C6H6BBrO2 (P-1, triclinic); r2SCAN+rVV10; calculated minimum direct band gap 3.84 eV
CaAuSn (Pnma, orthorhombic); r2SCAN meta-GGA; ρλ product along the least favorable axis 46.2 ×10⁻¹⁶ Ω m²
C6H14CuN2O6 (P21, monoclinic); r2SCAN+rVV10; site-averaged Cu spin moment (incl. induced contributions) 1 μB
Ni5GaS (P4/mmm, tetragonal); r2SCAN meta-GGA; spectral width of the indefinite-permittivity range 0.00 eV; average imaginary part of the interband relative permittivity (800–2500 nm) 50
Ni8PdP2 (P-1); r2SCAN meta-GGA; minimum Ni–P interatomic distance 2.19 angstrom; minimum Ni–Pd interatomic distance 2.53 angstrom
Ba4Bi3O11 (Amm2, orthorhombic); r2SCAN meta-GGA; mass per unit volume 6.80 g cm⁻³
CuAuIn2 (Amm2, orthorhombic); r2SCAN meta-GGA; CIE L* 90; colour parameter a* -1; CIELAB b* 0.00; C* 1
LaY5Al6 (Immm, orthorhombic); r2SCAN meta-GGA; ε″ (interband, 0.5 eV) 6.3; ε″ (interband, 0.75 eV) 12; ε″ (interband, 1 eV) 22; ε″ (interband, 1.25 eV) 33; ε″ (interband, 1.5 eV) 42; ε″ (interband, 2 eV) 30
Sc2CuSi (P21/m, monoclinic); r2SCAN meta-GGA; shear modulus of elasticity 55.9 GPa; Young's modulus E 141 GPa; Poisson ratio (ν) 0.26; mass per unit volume 4.17 g cm⁻³; hydrostatic bulk modulus 94.7 GPa; universal anisotropy factor AU 0.87
Fe3Co (Cmcm, orthorhombic); r2SCAN meta-GGA; saturation magnetisation μ_0M_s 2.48 T; spin polarisation P(EF) -16 %; vs experiment: Fe3Co (phase not stated): saturation magnetisation = 2.504 T (298 K)
CuMgF5 (C2/c); r2SCAN meta-GGA; electron mass parallel to the c-axis 2.5 mₑ; electron effective mass perpendicular to the bc plane 43 mₑ
Ba2CaPd9 (R-3m); r2SCAN meta-GGA; Drude plasma energy ħΩ_p 2.59 eV; rms band velocity at the Fermi level 2.45 ×10⁵ m/s; ρλ 23.2 ×10⁻¹⁶ Ω m²; minimum unscreened plasma frequency 2.00 eV; maximum plasma frequency 2.85 eV; resistivity–mean free path product along the best axis 20.2 ×10⁻¹⁶ Ω m²